Computed values

Compound & System & Theory & Remark & Rh 3d5/2 BE (vs. E$_{F}$, one-point calibration to experiment) [eV] & Rh 3d5/2 chemical shift referenced to the substrate's own Rh 3d5/2 line [eV] \\
\hline
adsorbate-free Rh(111) & surface Rh atom (bonded to 9 Rh, and to W of the adsorbate; 0.1 Å above the adsorbate-free surface's top heavy atom) beside intact adsorbed WF6, coverage 1.01 per nm² & PBEsol ΔSCF on r2SCAN+rVV10 geometries & its lab check passed, but had no case like this & 307.19 & -0.03 \\